Simulation summary

- junction between InAs0.375P0.625 and In0.875Al0.0625Ga0.0625P (substrate: InP(001)): HSE06+SOC conduction band offset ΔE_c (positive if lower in the first layer) 0.259 eV, valence band offset ΔE_v (positive if lower in the second layer) 0.241 eV, theoretical band gap of the first layer 0.956 eV, theoretical band gap of the second layer 1.456 eV
- 1L-Mo0.75W0.25S2/1L-HfSSe: r²SCAN+rVV10 interlayer binding energy 15.91 meV/Å^2, interfacial distance 3.394 angstrom, dipole-induced potential step at the interface -0.014 eV
- Cmcm TiSi2(010) on P42/nmc HfO2(001): r²SCAN+rVV10 with HSE06 band edges (remark: this method failed a lab check: a barrier's change between two metals on one substrate) barrier height Φ_Bn 1.10 eV, barrier height Φ_Bp 5.20 eV
- junction between β-AlIn0.25Ga0.75O3 and β-Al0.5In0.25Ga1.25O3 (substrate: β-Al0.5In0.25Ga1.25O3(−201)): a dielectric-dependent hybrid+SOC (remark: this method failed a lab check: barrier for holes) valence band offset ΔE_v (positive if lower in the second layer) -0.206 eV